[DFT-r2SCAN] α-Ga2O3 (R-3c) with Ge at 3.12% of the Ga positions and a dopant density of 1.3 × 10²¹ /cm³, periodic array of neutral dopants, at the undoped r2SCAN lattice, no spin-orbit coupling (remark: the same calculation in HSE06 missed its lab check): optical effective mass along c (undoped host with as many electrons in rigid bands) = 0.454 m_e, optical effective mass perpendicular to c (undoped host with as many electrons in rigid bands) = 0.431 m_e
[ωB97X-D3(BJ)] the gas-phase protolysis SnClF3 + HF → SnF4 + HCl: Sn-Cl distance (reacting bond in the first reactant) = 2.25 Å, Sn-Cl Mayer bond order (reacting bond in the first reactant) = 1.09, Hirshfeld charge on the Sn in the first reactant = 0.86 e, H-F distance (reacting bond in the second reactant) = 0.93 Å, H-F Mayer bond order (reacting bond in the second reactant) = 0.97
[ωB97M-V//ωB97X-D3(BJ)] the gas-phase dissociative ionization e⁻ + Sc(iPr)Cl2 → ScCl2⁺ + iPr + 2 e⁻ (remark: not checked against measurements): thermochemical threshold energy at 0 K = 9.82 eV
[r2SCAN ΔSCF on r2SCAN+rVV10 geometries] Mo(110)-(2×1) with 0.5 ML of O in threefold hollow sites, C atom (in C4H9O; bonded to O and 3 C) of reacted Hf(OtBu)4 (split into C12H27HfO3 (on O) and C4H9O (on Mo)), coverage 0.55 per nm² (remark: not checked against measurements; other products may be lower): core-level C 1s binding-energy shift (relative to C bonded to O and 3 C in gaseous Hf(OtBu)4, after adding the adsorbate-free surface's work function) = -0.63 eV, initial-state part of the C 1s shift (relative to C bonded to O and 3 C in gaseous Hf(OtBu)4, after adding the adsorbate-free surface's work function) = 1.27 eV, final-state (screening) part of the C 1s shift (relative to C bonded to O and 3 C in gaseous Hf(OtBu)4, after adding the adsorbate-free surface's work function) = -1.90 eV
[DFT-HSE06] HfZrO4 (space group Pc), Cr on Hf's site, polar orthorhombic phase, Hf and Zr in alternate (001) planes, charge -1, spin 3/2, about C1 symmetry, nucleus: O with 1 Cr at 1.94 Å and 2 Zr at 2.02 to 2.17 Å, 1.94 Å from the atom with the most spin: isotropic ¹⁷O hyperfine coupling a = 2.25 MHz, axial ¹⁷O hyperfine coupling b (A∥ = a + 2b) = 1.98 MHz, quadrupole coupling eQVzz/h of ¹⁷O = -2.66 MHz, field-gradient asymmetry η = 0.73, net spin on the atom (in its Voronoi cell) = 0.016 electrons, net s spin on the atom (in its PAW sphere) = -0.001 electrons
[r2SCAN+rVV10] Ge(100)-(2×1), with one H on each dimer atom, etch step (*Ge)2(*GeH)Ge• + HCl(g) → (*Ge)2(*GeH)GeCl + H(g) (the dangling bond taking Cl from HCl), 1.28 nm² cell: Ge-Cl distance at the transition state (a bond that the reaction forms) = 2.27 Å, Cl-H distance at the transition state (a bond that the reaction breaks) = 1.89 Å, lower bound on the transition state's imaginary frequency = 455 cm-1
[DFT-HSE06] O vacancy near the amorphous La2O3/amorphous SiO2 interface, 5.9 Å into the amorphous SiO2 from interface 1, total charge 0, reaction: Si-Si + H2 → Si-H + H-Si (remark: one path at one site in one model; not checked against measurements): forward barrier = 1.99 eV, reverse barrier = 2.59 eV, reaction energy (final less initial state) = -0.60 eV
[DFT-r2SCAN] 4H-silicon carbide (space group P6_3mc), O_C-Ti_Si associate, 4H polytype, charge +2, on the C site with 4 Si at 1.88 to 1.90 Å and the Si site with 4 C at 1.88 to 1.89 Å, atom: O with 3 Si at 1.95 to 1.97 Å and 1 Ti at 2.05 Å, part of the defect: Bader charge of O (ground state) = -1.62 e